{"formula": "a 4-layer stack of InSe in AbbA CaaC AccA CbbC stacking", "case": "sites lettered from the bottom, anions in capitals", "xc": "HSE06 on r2SCAN+rVV10 geometries", "remark": "not checked against measurements", "valence band maximum with respect to the top-side vacuum level, at 0.11 of the Γ→K distance [eV]": -5.936, "fraction of the VBM state localized on layer 1 from the bottom [%]": 15, "fraction of the VBM state localized on layer 2 from the bottom [%]": 35, "fraction of the VBM state localized on layer 3 from the bottom [%]": 35, "fraction of the VBM state localized on layer 4 from the bottom [%]": 15, "E_CBM(Γ) − E_vac (top side) [eV]": -4.416}
{"formula": "1H-CaAlSi", "case": "r2SCAN-optimized geometry", "xc": "PBEsol", "specific Sharvin conductance, (0001) plane [×10¹⁵ S/m²]": 0.318, "specific Sharvin conductance, (10-10) plane [×10¹⁵ S/m²]": 0.449, "specific Sharvin conductance, (11-20) plane [×10¹⁵ S/m²]": 0.446, "specific Sharvin conductance, (10-11) plane [×10¹⁵ S/m²]": 0.423}
{"formula": "amorphous In-Ga-Zn oxide (In:Ga:Zn = 5:1:6)", "case": "O atom (bonded to 1 In and 2 Zn at 2.00 to 2.10 Å), defect-free, quenched sample 2", "xc": "HSE06 on r2SCAN geometries", "remark": "such values missed their lab check; a learned potential made the glass", "¹⁷O NMR quadrupolar coupling parameter C_Q [MHz]": 3.57}
{"formula": "Ga1 P1", "case": "Mg in an interstitial position, q = +2, without phonon-carrier scattering", "xc": "HSE06 (partly with r2SCAN force constants) + T-matrix and Boltzmann transport", "remark": "the same calculation in r2SCAN missed its lab check on dopants that give free carriers; the defect's scattering is probably a little low", "critical defect density nc for a 10% loss of lattice thermal conductivity (LTC) at 300 K [cm^-3]": 9.2e+18, "critical defect density nc for a 50% loss of lattice thermal conductivity (LTC) at 300 K [cm^-3]": 1.4e+20}
{"formula": "P-doped puckered GeSe monolayer, P on the Se sublattice, free-standing", "xc": "dielectric-dependent range-separated hybrid r2SCAN", "remark": "such values missed their lab check", "acceptor level (0/−1) above Ev [eV]": 0.98, "acceptor level (0/−1) below Ec [eV]": 1.68, "charge-state transition energy E(0/-1) on the absolute vacuum scale [eV]": -4.54}
{"formula": "Si", "case": "As–N defect pair (As(Si)–N(i)), charge +1, spin 1/2, about C1 symmetry, nucleus: Si with 1 N at 1.74 Å, 2 Si at 2.33 to 2.46 Å and 1 As at 2.40 Å, 2.98 Å from the atom with the most spin", "xc": "HSE06", "remark": "this charge is never the stable one", "Voronoi spin population of the atom [electrons]": 0.016, "Ns↑ − Ns↓ in the atom's PAW sphere [electrons]": 0.008, "PAW-sphere p spin population of the atom [electrons]": 0.004, "d contribution to the site's PAW-sphere spin magnetisation [electrons]": 0.001}
{"formula": "monoclinic HfO2", "sg": "P21/c", "case": "substitutional Nb impurity at the Hf site, total magnetic moment 1 μB for q = 0 and 2 μB for q = -1", "xc": "DD-r2SCAN", "remark": "such values missed their lab check", "0 K emission peak width (FWHM) for capture of a CBM electron by the 0 charge state [eV]": 0.56}
{"formula": "bare C54-TiSi2(001)", "case": "N atom (in C12H29N3Ta; bonded to 2 C and Ta) of reacted Ta(NtBu)(NEt2)3 (split into C12H29N3Ta (on Si and Ti) and C4H10N (on Si and Ti)), coverage 0.64 per nm²", "xc": "PBEsol ΔSCF on r2SCAN+rVV10 geometries", "remark": "not checked against measurements; the thin slab distorts; the surface is metastable, as it has a lower form; other products may be lower", "core-level N 1s binding-energy shift (relative to N bonded to 2 C and Ta in gaseous Ta(NtBu)(NEt2)3, after adding the adsorbate-free surface's work function) [eV]": -0.87}
{"formula": "zinc-blende GaAs", "sg": "F-43m", "case": "Cl on As's site, charge +1, spin 1/2, about C3v symmetry, nucleus: Ga with 4 As at 2.45 Å, 4.0 Å from the atom with the most spin, mean of 3 alike", "xc": "HSE06", "remark": "this charge is never the stable one; the isotropic part lacks core polarization", "smallest-magnitude principal value of the ⁶⁹Ga hyperfine tensor [MHz]": 160, "⁶⁹Ga principal hyperfine coupling constant (second largest in magnitude) [MHz]": 163, "gallium-69 hyperfine parameter along the principal axis of strongest coupling [MHz]": 178}
{"formula": "m-ZrO2", "case": "substitutional Ca impurity at the Zr site, ground-state configuration in each charge state", "xc": "r2SCAN", "remark": "a doubtful state; not checked against measurements", "lowest eigenvalue of the elastic dipole tensor in charge state 0 (positive for lattice expansion) [eV]": -0.5, "P2 (q = 0), elastic dipole tensor eigenvalue with P1 ≤ P2 ≤ P3 (positive for expansion) [eV]": 8.3, "highest principal component of the elastic dipole tensor, P_max (charge state 0, positive for expansion of the host) [eV]": 16.0}
{"formula": "Al(CH3CH(CH2)CH3)2(CH3O) adsorbed on Al-terminated Al3Ta(110)", "xc": "detailed balance with unit sticking on RPBE//rev-vdW-DF2", "remark": "the same calculation in rev-vdW-DF2 missed its lab check on binding energies; a bond is so stretched that an adsorbate may be little more than its pieces; some starts fell apart, so it may be short-lived", "base-10 logarithm of the desorption rate constant in s⁻¹ at 200 °C": 11.8, "base-10 logarithm of the desorption rate constant in s⁻¹ at 300 °C": 13.1, "base-10 logarithm of the desorption rate constant in s⁻¹ at 400 °C": 13.9}
{"formula": "two-atom system of uncharged C and Te in free space", "case": "lowest-lying electronic state obtained", "xc": "scalar-relativistic r2SCAN", "excitation energy from the lowest to the next electron configuration found at 0.4 Å [eV]": 0.59, "excitation energy from the lowest to the next electron configuration found at 0.6 Å [eV]": 0.39, "excitation energy from the lowest to the next electron configuration found at 0.7 Å [eV]": 0.89, "excitation energy from the lowest to the next electron configuration found at 0.8 Å [eV]": 0.87, "excitation energy from the lowest to the next electron configuration found at 0.9 Å [eV]": 0.07, "excitation energy from the lowest to the next electron configuration found at 1 Å [eV]": 0.19}
{"formula": "Ge", "case": "substitutional Ti, 1 × 10²⁰ neutral defects per cubic centimeter", "xc": "PBEsol (partly with r2SCAN force constants) + T-matrix and Boltzmann transport", "remark": "the same calculation in r2SCAN missed its lab check; from a small supercell, whose images affect the defect strongly; the host's gap nearly or wholly closes in this functional", "κph at T = 200 K [W/m·K]": 34.6, "κph at T = 400 K [W/m·K]": 20.2, "κph at T = 600 K [W/m·K]": 14.3}
{"formula": "ordered In0.125Al0.875N", "sg": "Cm", "case": "Cr in an interstitial position, alloy with ordered site occupancies", "xc": "r2SCAN with HSE06 band edges", "remark": "a lower state may be missing; an unsure finite-size correction", "zero-phonon line for electron capture in charge state +3 [eV]": 2.35, "dFC (electron capture, initial charge state +3) [eV]": 0.62, "average phonon energy for electron capture in charge state +3 [meV]": 81, "Huang–Rhys factor (lower bound) for electron capture in the +3 charge state": 7.7, "classical NMP barrier (e⁻ capture, initial charge state +3) [eV]": 1.21, "300 K emission peak width (FWHM) for capture of a CBM electron by the +3 charge state [eV]": 0.55}
{"formula": "amorphous oxide of In and Zn in the atomic ratio 1:1", "case": "Zn atom (neighbours O at 1.89, 1.90, 1.98 and 2.37 Å; nearest metal Zn at 2.81 Å; 2.37 Å from the defect) at interstitial H (charge +1; as a hydroxyl; nearest metals Zn at 2.4 Å, Zn at 2.6 Å, In at 2.6 Å, In at 2.8 Å and In at 3.0 Å)", "xc": "LAK on r2SCAN geometries", "remark": "such values missed their lab check; a learned potential made the glass", "⁶⁷Zn quadrupole coupling constant (C_Q) [MHz]": 40.0, "quadrupolar asymmetry": 0.42}
{"formula": "dissociation AlH2(acac)* → AlH2* + acac* on the Al/Rh-terminated RhAl(110) surface", "case": "acac: acetylacetonate", "xc": "rev-vdW-DF2", "remark": "the barrier may be too low, as DFT didn't follow the whole path", "d(Al–O) at the transition state for the bond being cleaved [Å]": 2.98, "absolute value of the transition-state imaginary frequency, frozen slab [cm⁻¹]": 107, "transition-state net Bader charge of the adsorbate [e]": -0.75, "ZPE correction to Ea,fwd [eV]": -0.10}
{"formula": "Ni at the coincidence interface of Cu(111) with Ta-terminated WC-type TaN(0001)", "case": "one solute atom per 0.66 nm², matched at 4:3 surface cells, rotated by 30°, TaN strained by -0.6% and -0.6%", "xc": "r2SCAN", "remark": "not checked against measurements; an idealized interface, with no sites tried inside the TaN", "minimum segregation energy over all sites, relative to a substitutional site in bulk Cu (negative if bound) [eV]": -0.30}
{"formula": "nitrogen-doped germanium (Fd-3m) with a substitutional dopant concentration of 3.4×10²⁰ cm⁻³ (0.781 at.%)", "case": "periodic doping, neutral charge state, lattice vectors held at pristine r2SCAN values, -43m symmetry at the dopant", "xc": "r2SCAN", "remark": "not checked against measurements", "average first-shell distance around nitrogen [Å]": 2.145, "magnitude of the N off-centring from the lattice site [Å]": 0.00, "avg. NN bond length of the replaced host atom (undoped) [Å]": 2.458}
{"formula": "the reaction Al(C2H5)F2* → Al(C2H5)F* + F* on Al/Co-terminated CoAl(110)", "xc": "RPBE//rev-vdW-DF2", "remark": "this method puts whole depositions too far uphill", "ΔrE for separately adsorbed species [eV]": 0.60}
{"formula": "amorphous WO3 with 4.1 OH/nm² (model of the native oxide on W)", "case": "reaction O-H* + Ru(EtCp)2 → O-Ru(EtCp)* + EtCpH (Ru(EtCp)2 = bis(ethylcyclopentadienyl)ruthenium) at a full inhibitor layer of trimethoxy(propyl)silane (bound by Si(nPr)(OMe)3 + H* → SiC5H13O2* + CH4O; 2.0 per nm²), less one molecule per cell,, A = 1.46 nm², P = 10 Pa", "xc": "transition-state theory on HSE06-D3(BJ)//r2SCAN+rVV10", "remark": "not checked against measurements; one patch of a glass that a learned potential made; with estimated vibrations", "Arrhenius activation energy for desorption of the gaseous product at 250 °C [eV]": 0.79, "log10 k in s⁻¹ for the product desorption step at 250 °C": 12.0}
{"formula": "Rh_ad on Rh/Si-terminated RhSi(101) (MnP type)", "case": "surface atoms repositioned to the most stable arrangement identified in the cell of the ideal termination", "xc": "PBEsol + transition-state theory with r2SCAN vibrations", "remark": "the same calculation in r2SCAN missed its lab check on pure metals' adatoms", "log10 of the defect diffusion coefficient in cm²/s at 300 °C perpendicular to [010]": -14.1, "log₁₀ δD (surface mass transport, cm³/s, 100 °C, across [010], stoichiometric)": -45.3, "log₁₀ δD (surface mass transport, cm³/s, 300 °C, across [010], stoichiometric)": -32.5, "log₁₀ δD (surface mass transport, cm³/s, 400 °C, across [010], stoichiometric)": -29.0}
{"formula": "(CH3)3CN-precovered Mo(110) (1.7 (CH3)3CN per nm²) with adsorbed HCO", "case": "slab cell with a surface area of 1.75 nm²", "xc": "optB88-vdW//rev-vdW-DF2", "remark": "the same calculation in rev-vdW-DF2 missed its lab check on clean surfaces; the clean surface's cell may differ in width", "change in adsorption energy relative to the clean surface (positive = weaker binding) [eV]": -0.08}
{"formula": "amorphous oxide with a metal composition of In:Ga:Zn = 5:1:3", "case": "In atom (bonded to 6 O at 2.03 to 2.50 Å), non-defective cell, melt-quench realization 2", "xc": "r2SCAN with semicore states", "remark": "such values missed their lab check, which had only other elements; a learned potential made the glass", "C_Q (e²qQ/h) of ¹¹⁵In [MHz]": -357}
{"formula": "gas-phase reaction PtMe2(cod) + H2O → PtMe(OH)(cod) + CH4", "case": "cod: 1,5-cyclooctadiene", "xc": "CCSD(T)//PBE0-D3(BJ)", "remark": "not checked against measurements", "heat of reaction at 298 K (ΔH, negative if exothermic) [kJ/mol]": -24.5}